Calculated properties

Cu2InBSe4 (space group I-4) by HSE -> calculated widest gap near the Fermi level 1.769 eV, calculated gap between filled and empty levels 1.769 eV
Fe2CoGaC (space group P2/m, no. 10), S at the C position (SC), 1 in 6 by r²SCAN -> density of states within about 0.4 eV of the Fermi level 0.543 states/eV per atom, spin polarisation near the Fermi level -40.40 %, net spin moment of the cell 31.97 μB, largest spin moment on one atom 2.286 μB
Ti3MoIr2(010) surface (space group Cmmm, no. 65), 13.1 Å film by r²SCAN -> calculated band gap 0.00 eV
Mg2SnGe3O6 (space group Cm, no. 8) by HSE -> onset of strong absorption (10 per μm) 3.231 eV, reflectance at 589 nm 15.91 %, refractive index at 589 nm 2.327, extinction coefficient at 589 nm 0.000, refractive index at 193 nm 1.831, extinction coefficient at 193 nm 1.222
ordered Zr0.5Ti0.5Zn2 (space group F-43m, no. 216), neutral Zr monovacancy (VZr), 24-atom cell by HSE (remark: doubtful) -> net spin moment of the cell 8.565 μB
Zn2SnSe4 (space group P-42m, no. 111), neutral Zn-on-Sn antisite defect (ZnSn), 28-atom cell, from the pure elements by PET-OMAD-S (machine-learned potential) -> formation energy 1.18 eV
ZnVO3 (space group Cmcm, no. 63) by DD-PBE0 (remark: doubtful) -> calculated widest gap near the Fermi level 4.067 eV
ordered Sc0.8Ga0.2N(010) surface (space group Immm, no. 71), 6.7 Å film by HSE -> electron affinity 2.62 eV